Simulation summary

We ran r²SCAN on pyroxene-type BiGaO<sub>3</sub> (under uniaxial strain of -2.4% in the [001] direction) and found that its maximum first-shell Ga–neighbour separation r<sub>max</sub> is 1.866 angstrom and its mean lateral strain ε<sub>lat</sub> is 0.622 %.